Computed values

[HSE06 on r²SCAN geometries] amorphous InGaZnO4 of low density (4.75 g/cm³), O atom (neighbours Zn at 1.90 Å (which has 4 O), Zn at 1.91 Å (3 O), In at 2.03 Å (6 O); 2.78 Å from the defect) at interstitial H (charge -1; as H on metal; nearest metals Zn at 1.7 Å, In at 1.9 Å, In at 3.4 Å, Zn at 3.5 Å and Ga at 3.5 Å) (remark: such values missed their lab check; a learned potential made the glass; usually not the lowest form at this charge; includes a lasting rearrangement of the glass): ¹⁷O QCC (C_Q) = 5.18 MHz, EFG asymmetry parameter η = 0.02